DFT results

Task: estimate the r²SCAN+rVV10 shifted to the HSE06 gap result for SnF4 (Ccce).
Answer: long-wavelength refractive index 1.57, electronic dielectric constant 2.46, index of refraction n for 589 nm light 1.58, birefringence Δn at long wavelengths 0.066, double refraction for 589 nm light 0.070 and V-number 59

Task: estimate the r²SCAN shifted to the HSE06 gap result for intermetallic Nb2RuPtSn2 (I-42d).
Answer: real part of the refractive index at 589 nm with the electric field perpendicular to c 6.71 and refractive index for 589 nm light polarised parallel to the c-axis 6.45